Computed values

| compound | case | method | remark | 0 K thermochemical threshold energy [eV] |
|---|---|---|---|---|
| gas-phase dissociative electron attachment e⁻ + InMe(SMe) → In(SMe)⁻ + CH3 | - | r2SCAN-D4//ωB97X-D3(BJ) | not checked against measurements | 0.25 |
| F⁻ production by DEA to gas-phase GeF₂(NH₂)₂ with GeF(NH₂)₂ as the neutral fragment | - | ωB97M-V//ωB97X-D3(BJ) | not checked against measurements | 2.21 |
| the gas-phase dissociative ionization e⁻ + SbS2 → SbS⁺ + S + 2 e⁻ | - | B2GP-PLYP-D3(BJ)//ωB97X-D3(BJ) | not checked against measurements | 10.03 |
| gas-phase dissociative ionization e⁻ + Mo(MeCp)(CO) → Mo(MeCp) + CO⁺ + 2 e⁻ | - | r2SCAN-D4//ωB97X-D3(BJ) | not checked against measurements; a ground state's spin is unsure | 16.29 |
| production of NCO⁻ plus SbH₂ by dissociative attachment of a free electron to vapor-phase SbH₂(NCO) | - | CCSD(T)//ωB97X-D3(BJ) | not checked against measurements | -0.38 |
| the gas-phase dissociative electron attachment e⁻ + AlH2Br → AlHBr + H⁻ | - | B2GP-PLYP-D3(BJ)//ωB97X-D3(BJ) | not checked against measurements | 2.93 |
| the gas-phase dissociative ionization e⁻ + TeH(OMe) → TeH + OCH3⁺ (rearranged) + 2 e⁻ | - | CCSD(T)//ωB97X-D3(BJ) | not checked against measurements | 9.21 |
| gas-phase EI fragmentation pathway IrF₂Cl₂ + e⁻ → IrFCl₂ + F⁺ + 2e⁻ | - | ωB97M-V//ωB97X-D3(BJ) | not checked against measurements | 20.68 |
| polar dissociation of an isolated ReO(OH) molecule to Re(OH)⁺ and O⁻ by electron impact | - | B2GP-PLYP-D3(BJ)//ωB97X-D3(BJ) | not checked against measurements | 13.30 |
| production of NH₂⁻ plus GeCl(NH₂)₂ by dissociative attachment of a free electron to vapor-phase GeCl(NH₂)₃ | - | PBE0-D3(BJ)//ωB97X-D3(BJ) | not checked against measurements | 3.02 |
| gas-phase dissociative electron attachment e⁻ + Hdmamp → (CH3)2NCHC(CH3)2OH⁻ + H | parent molecule: 1-dimethylamino-2-methyl-2-propanol | r2SCAN-D4//ωB97X-D3(BJ) | not checked against measurements | 3.60 |
| gas-phase dissociative electron attachment e⁻ + dmp → (CH3)2NCH2CH2⁻ + CH2 | parent molecule: 3-dimethylaminopropyl radical | r2SCAN-D4//ωB97X-D3(BJ) | not checked against measurements | 3.87 |
| dissociative electron ionization of gaseous Cu(allyl) to Cu⁺, an allyl radical and 2 electrons | - | CCSD(T)//ωB97X-D3(BJ) | not checked against measurements | 9.69 |
| gas-phase EI fragmentation pathway AlH₂(CF₃) + e⁻ → AlH(CF₃) + H⁺ + 2e⁻ | - | CCSD(T)//ωB97X-D3(BJ) | not checked against measurements | 17.20 |
| polar dissociation of an isolated BH₂(PH₃) molecule to BH₂⁻ and PH₃⁺ by electron impact | - | r2SCAN-D4//ωB97X-D3(BJ) | not checked against measurements; a ground state's spin is unsure | 10.90 |
| the gas-phase dissociative ionization e⁻ + Sr(allyl) → Sr + allyl⁺ + 2 e⁻ | - | PBE0-D3(BJ)//ωB97X-D3(BJ) | not checked against measurements | 9.82 |
| gas-phase dissociative ionization e⁻ + TiCpF → TiCp⁺ + F + 2 e⁻ | - | CCSD(T)//ωB97X-D3(BJ) | not checked against measurements | 12.38 |
| gas-phase dissociative ionization e⁻ + Me-amd → CH3NC(CH3)N + CH3⁺ + 2 e⁻ | parent molecule: the neutral radical of the N,N'-dimethylacetamidinato ligand | B2GP-PLYP-D3(BJ)//ωB97X-D3(BJ) | not checked against measurements | 12.85 |
| the gas-phase dissociative electron attachment e⁻ + SiEt(OMe) → Si(OMe) + C2H5⁻ | - | B2GP-PLYP-D3(BJ)//ωB97X-D3(BJ) | not checked against measurements | 3.21 |
| the gas-phase dissociative electron attachment e⁻ + InH2(OH) → InH(OH)⁻ + H | - | ωB97M-V//ωB97X-D3(BJ) | not checked against measurements | 1.24 |
| gas-phase ion-pair formation e⁻ + In(tBu)3 → In(tBu)2⁻ + tBu⁺ + e⁻ | - | B2GP-PLYP-D3(BJ)//ωB97X-D3(BJ) | not checked against measurements | 7.39 |
| gas-phase ion-pair formation e⁻ + SiMe2(OtBu) → SiMe2⁻ + OtBu⁺ (rearranged) + e⁻ | - | PBE0-D3(BJ)//ωB97X-D3(BJ) | not checked against measurements | 9.18 |
| gas-phase dissociative ionization e⁻ + PH(NMe2) → P(NMe2) + H⁺ + 2 e⁻ | - | r2SCAN-D4//ωB97X-D3(BJ) | not checked against measurements | 16.79 |
| gas-phase dissociative ionization e⁻ + InMe(OSiH3) → In(OSiH3)⁺ + CH3 + 2 e⁻ | - | B2GP-PLYP-D3(BJ)//ωB97X-D3(BJ) | not checked against measurements | 9.76 |